DFT results

According to r2SCAN+rVV10, trigonal Mn2PdBi2 [P3m1] has a formation enthalpy of -0.1 eV per atom.
At the r²SCAN level, SrTi2H6 [P21/m] shows a magnetic moment of 0.0 Bohr magnetons per atom.
At the r2SCAN+rVV10 level, cubic Cs3Sb [Fm-3m] shows a bulk modulus K of 13 GPa.
At the r²SCAN level, Dy2PdGeO6 [P-1] shows a volume per atom of 12 A^3/atom.
At the r2SCAN+rVV10 level, rhombohedral In2Te3 (indium(III) telluride) [R3m] shows a formation enthalpy of -0.4 eV per atom. In the lab, In2Te3 (F-43m) shows a formation enthalpy of -47 kcal/mol (298 K).
At the r²SCAN level, Cs2Hg3Sn2 [P-43m] shows a formation enthalpy of -0.2 eV per atom.
At the r²SCAN level, AlPO4 [P1] shows a bulk modulus K of 41 GPa. Experiment gives AlPO4 (berlinite, P3121) a bulk modulus of 36 GPa (single crystal, isothermal, pressure derivative assumed 4, static compression).
According to r2SCAN+rVV10, cubic germanium telluride [Fm-3m] has a formation enthalpy of 0.0 eV per atom. Experiment gives GeTe (R3m) a formation enthalpy of -7.8 kcal/mol (298 K).
According to r²SCAN, trigonal VWCr2 [P-3m1] has a maximum local magnetic moment of 2.62 μ_B, a J_s of 0.00 T and an absolute DOS spin polarization at E_F of 0.00 %.
According to r²SCAN, monoclinic Ta2NbO8 [P2] has a formation enthalpy of -2.8 eV per atom.
According to r²SCAN, trigonal Ca4Y2Mn3Al9 [P-3m1] has a noncollinear stabilization energy relative to the most stable collinear configuration of 0.0 meV per magnetic atom, a non-collinear energy gain ΔE at fixed cell and atomic positions of 0.0 meV per magnetic atom, an E(lowest coplanar or collinear) − E(noncoplanar) of 0.0 meV per magnetic atom, a stabilization energy of the most stable spin configuration found, collinear or not, relative to the trial's own configuration of 0.0 meV per magnetic atom, a resultant moment per magnetic site with spin orientations relaxed of 0.00 μ_B and a magnetisation with non-collinear order allowed of 0.00 T.
According to r²SCAN, cubic La2Pa2O7 [Fd-3m] has a magnetic moment of 0.0 Bohr magnetons per atom.
At the r2SCAN+rVV10 level, orthorhombic BiScSe3 [Pnma] shows a magnetic moment of 0.0 Bohr magnetons per atom.
According to r2SCAN+rVV10, monoclinic V4SiAs4 [P2_1/m] has a volume per atom of 16 A^3/atom.
According to r²SCAN, orthorhombic Ce2Mn3CoB12 [Pmm2] has a magnetic moment of 0.0 Bohr magnetons per atom.
According to r²SCAN, CoMnN [P4/mmm] has a shear modulus G of 101 GPa and a Young's modulus E of 251 GPa.